| Formula | Symmetry | Functional | E_form [eV atom⁻¹] |
|---|---|---|---|
| AcAlLi2SSe3 | Cm, No. 8 | r²SCAN | -1.69 |
| Ba2Sr4Se3Te3 | C2/m | GGA-PBEsol | -1.89 |
| KNaS | Pnma, No. 62 | HSE | -0.95 |
| Ag2BGaS3Se | P1, No. 1 | PET-OMAD-S (machine-learned potential) | -0.37 |